Computed values

amorphous oxide of In and Zn in the atomic ratio 1:5, metal atom (of those within 4 Å) whose 1s level changes most at an O vacancy (charge +2)
functional: LAK ΔSCF on r²SCAN geometries
remark: not checked against measurements; a learned potential made the glass; some sites include a lasting rearrangement of the glass
scatter (1σ) of the core-level Zn 2p binding-energy shift (over 7 sites where that is Zn): 0.38 eV